Calculated properties

r2SCAN+rVV10 on rescaled PBEsol geometries predicts that the (20-21) surface of Ru (P63/mmc) (non-reconstructed, misoriented from (10-11), terraces capped by a narrowly spaced plane pair, second most energetically favorable edge termination at the PBEsol level, its lowest-coordination site being Ru with 6 nearest neighbors) (remark: not checked against measurements; run without spin, though a magnetic state lies lower) has an E_surf of 3.97 J m⁻².